First-principles data

Calculations on TlPS₂Se₂ (space group P1, no. 1) (using the InPS₂Se₂ cell parameters) with B1WC yield a theoretical direct gap Eg,dir of 2.091 eV.
Calculations on M-type lutetium orthotantalate (space group C2/c, no. 15) with LDA (remark: doubtful: it includes the strain energy of another functional's geometry) yield a ΔHf of -3.62 eV per atom.
With r²SCAN, we obtain for Ir₂RhZn (space group I-4m2, no. 119) a volumetric mass density of 16.59 g/cm3, an average nearest-neighbor distance of 2.687 Å, a lattice constant a of 3.830 Å, a c-axis length of 7.542 Å and an average distance from the Zn site to its 12 nearest neighbors of 2.694 Å.
With PBEsol, we obtain for Ta₂W₃CN₄ (space group P-6m2, no. 187) a softest optical mode frequency at q = 0 (negative if unstable) of 70.29 cm-1, a basal-plane ρe-ph at 300 K of 100.0 μΩ·cm, a phonon contribution to the c-axis resistivity at 300 K of 186.5 μΩ·cm, an electron-phonon coupling strength λ of 1.468 and an electronic mean free path ℓ at 300 K of 1.690 nm.
With B3PW91, we obtain for CsKAg₂O₄ (space group C2, no. 5) a theoretical band gap Eg of 3.15 eV.
Calculations on ScSnN (space group P-6m2, no. 187) with LDA yield a N(E) within ~0.2 eV of EF of 0.250 states/eV per atom.
Calculations on PbSi₃CGe₃ (space group Pmm2, no. 25) (+2.4% (100) biaxial strain) with r²SCAN yield a lattice constant a of 3.853 Å, a lattice constant b of 7.809 Å, a c-axis length of 5.616 Å, a volumetric mass density of 5.123 g/cm3, an average nearest-neighbor distance of 2.211 Å and a shortest C–X distance (X in the first shell) of 1.921 Å.
With r²SCAN, we obtain for Ga₂AlBP₄ (space group R3m, no. 160) (-2.25% (11-20) biaxial strain) a mean atomic volume of 17.6 Å^3/atom.
With GFN1-xTB (tight binding), we obtain for Pt₇Ag (space group Fm-3m, no. 225) a softest optical mode frequency at q = 0 (negative if unstable) of 80.33 cm-1.
Calculations on Zr₃SiC (space group Pm-3m, no. 221) with PBEsol yield a ΔHf of -0.52 eV per atom.
With MS-B86bl, we obtain for Hf₃Pt₂ (space group P-3m1, no. 164) a N(E) within ~0.2 eV of EF of 0.902 states/eV per atom.
Calculations on Cu2ZrP2 (space group P-3m1) with PET-OMat-S (machine-learned potential) yield a mean atomic volume of 15.6 Å^3/atom.
Calculations on MgPbBeSnTe4 (space group P2/m) with PET-MAD-S 1.6 (machine-learned potential) yield a GH of 22.12 GPa, a Hill Young's modulus EH of 57.30 GPa, a Poisson's ratio from the Hill-averaged bulk and shear moduli of 0.295, a polycrystalline longitudinal elastic wave velocity vl of 3.432 km/s, a transverse sound velocity vt of the polycrystalline aggregate of 1.850 km/s and a θD from the mean sound velocity of 202.7 K.
With PET-OMAD-S (machine-learned potential), we obtain for Cd₂Zn₂S₃Se (space group Cmm2, no. 35) a ΔHf of -0.68 eV per atom.
With PET-OMAD-S (machine-learned potential), we obtain for Ca₂SrO₃ (space group P-3m1, no. 164) an incompressibility of 103 GPa.
With PBEsol+DMFT, we obtain for Sr₃NiO₄ (space group R-3c, no. 167) a largest persistent d-electron local moment in the paramagnet of 1.871 μB and a maximum instantaneous local moment of a d shell of 1.915 μB.
Calculations on YInSc2Te2 (space group P4mm) with PBEsol yield a ΔHf of -0.65 eV per atom.
Calculations on AlInSi₂S₆ (space group Cm, no. 8) (-1.2% axial strain in the [100] direction) with r2SCAN+D3(BJ) yield a largest In–ligand distance in the first coordination shell of 2.836 Å and a ⟨ε⊥⟩ of 0.401 %.
Calculations on Ca₂Sn₃Al (space group P1, no. 1) with HSE06 yield a N(E) within ~0.4 eV of EF of 0.391 states/eV per atom.
Calculations on ZrAuAl (space group P-6m2, no. 187) with rev-vdW-DF2 yield a ΔHf of -0.67 eV per atom.
Calculations on Li3Cr2MoO6 (space group C2/m) with PBEsol (remark: doubtful) yield a mean atomic volume of 8.6 Å^3/atom.
With BEEF-vdW, we obtain for Au5Ag (space group Cmmm) (+1% uniaxial strain along [010]) a mean atomic volume of 18.6 Å^3/atom.
With r²SCAN, we obtain for Ba₃SeO₆ (space group R-3, no. 148) a theoretical band gap Eg of 3.48 eV.
Calculations on indium pyrosilicate (In₂Si₂O₇) (space group C2/m, no. 12) with PBEsol yield a θD from the mean sound velocity of 518.7 K.
Calculations on Cs₂RbRhF₆ (space group R-3, no. 148) (sheared by +0.75% between the [11-20] and [0001] axes) with mTASK yield a theoretical band gap Eg of 3.32 eV.
Calculations on SrAg₂Y (space group Fm-3m, no. 225) with LDA yield an incompressibility of 60 GPa.
With r²SCAN, we obtain for LaOs₂B₂ (space group Fddd, no. 70) a mean atomic volume of 15.4 Å^3/atom.
Calculations on AgTlS (space group Pnma, no. 62) with PET-OMAD-S (machine-learned potential) yield a mean atomic volume of 22.8 Å^3/atom.
With HISS, we obtain for Ge₂Pb₅C (space group Pmm2, no. 25) (remark: doubtful: it relaxed to a cell whose proportions differ from the given one's by over 8%; without LO-TO splitting) an ω_max(Γ) of 716 cm-1.
Calculations on γ-H₂CdO₂ (+3% (001) biaxial strain) with GW (G0W0@PBEsol) yield a theoretical direct gap Eg,dir of 3.421 eV.
With HSE12s, we obtain for CoNiB₂ (space group Amm2, no. 38) a N(E) within ~0.2 eV of EF of 0.302 states/eV per atom, an average Fermi velocity of 5.534 10⁵ m/s, a GH of 154.1 GPa, a Hill Young's modulus EH of 397.3 GPa, a Poisson's ratio from the Hill-averaged bulk and shear moduli of 0.289 and a polycrystalline longitudinal elastic wave velocity vl of 8.237 km/s.
Calculations on BaSrScNbO₆ (space group Cm, no. 8) (+0.5% (001) biaxial strain) with GW (G0W0@HSE06) yield a theoretical direct gap Eg,dir of 4.920 eV.